Ga₃Ag₅ (C2/m) / PET-OMat-S (machine-learned potential) / volume 17.7 Å³/atom